Computed values

K2CdThO4 in P2/m, #10 / r2SCAN / electronic permittivity by r2SCAN 3.55
Cs2CF6 in P-4, #81 / r2SCAN+rVV10 / hole self-trapping energy 0.79 eV / depth of the self-trapped hole's level 2.09 eV
LiZnTa4O12 in Cmmm, #65, (100) slab / r2SCAN / ionization energy 7.16 eV
AlPO4 of zeolite framework type ATO at a temperature of 320 K and a pressure of 3.5 bar / PBE-D3(BJ) / energy above the quartz form 8.06 kJ/mol per T
Lu5Pt3 in P63/mcm / r2SCAN / energy of formation -1.11 eV/atom
Cs2MgF4 in I4/mmm, #139 / r2SCAN / hole self-trapping energy 1.38 eV / depth of the self-trapped hole's level 3.90 eV
spinel germanium(IV) nitride / HSE06 / calculated least direct gap 3.51 eV
Si–O–Si(NH) dimer capped with H3CO (left) and OH (right) at +1.5% applied strain / PBE / strain and crowding energy 0.36 eV per dimer / ionisation energy 4.59 eV
Zn3S2F2 in I-4m2 / r2SCAN / net moment 0.00 μB/atom
Li3NbSe4 in P-43m, #215 / HSE06 / calculated least direct gap 3.39 eV
Au/Pt(111) / our DFT code (PBE) / d-band centre -3.36 eV / lowest exchange energy with the second layer 0.21 eV / height of OH above the scaling line 0.13 eV / overpotential of oxygen reduction 0.723 V
thorium germanate in I41/amd, #141 / HSE06 / calculated least direct gap 5.94 eV
Pb impurity in Ag at 360 °C and +0.6 GPa / our DFT code (LDA) (remark: positive pressure is hydrostatic tension) / solute-vacancy binding energy 0.426 eV / attempt frequency 1.74 THz / log10 of the solute's D in cm²/s -13.99
Re2B in I4/mcm, (001) surface / PBE / surface energy 2.33 J/m2
Tl2Cu2GeS4 in P2/c, #13 / HSE06+D3 / volume 20.7 Å³/atom
TbCoC2 in Amm2, (100) surface / RPBE / adsorption energy of C by RPBE 2.45 eV / adsorption energy of CH3 by RPBE 0.08 eV / adsorption energy of C less that of CH3 by RPBE 2.37 eV
C: diamond with 4 H added, in charge state −1, structure cc029a / our DFT code (PBEsol) / energy from the start -5.89 eV
NaBa2VO5 in P21/m, #11 / r2SCAN / volume 16.6 Å³/atom
Ca2HgTh3N4 in R-3m, #166 / r2SCAN / density 8.89 g/cm³ / energy above competing phases 78 meV/atom / cohesive energy 5.55 eV/atom / states at Fermi level 0.44 per eV per atom
K2NaAlP2 in Ibam, #72 / mBJ / calculated band gap in mBJ 2.82 eV
20-µm-thick 4H-Al3GaN4 layer with a doping concentration of 4 × 10¹⁵ cm⁻³ / Golden-rule ionisation rates on PBE orbitals with energies corrected to HSE06 / holes' ionisation threshold 5.83 eV
LiSrPtSb in F-43m, #216 / r2SCAN / net moment 0.00 μB/atom
KAlSbH in Pmn21, #31 / r2SCAN+rVV10 / volume 25.5 Å³/atom
SrPdO2 in P4/mmm, #123 / r2SCAN / volume 14.1 Å³/atom
rock salt lanthanum nitride in Fm-3m, #225 / HSE06 / calculated least direct gap 0.73 eV
Mn3GeC in Pm-3m, #221 / r2SCAN / energy of formation -0.10 eV/atom
Mo4As in P4/nmm / r2SCAN, with faces that a learned potential relaxed and DFT didn't / formation energy of a 5 nm particle, from slabs that a learned potential relaxed and DFT didn't 0.195 eV per atom
Si: the Si(001) surface with 1 As, 2 B and 2 H added, structure 3444d5 / our DFT code (PBEsol) / energy from the start -4.30 eV
Ba2PtAg in Amm2, #38 / r2SCAN / net moment 0.00 μB/atom
Cl/Ge(111) at +0.5% strain / VASP (PBE) (remark: counted from the hydrogen-terminated face) / added surface stress -0.691 N/m
Pt3In2 in P63/mmc, #194, (0001) slab / PBE / work function 4.75 eV
NiPt2Zn in P4/mmm / PBE / largest atomic moment 0.62 μB / magnetisation 0.19 T / size of the spin polarisation at Fermi level 7 % / lead of parallel spins over the best other order 12 meV per magnetic atom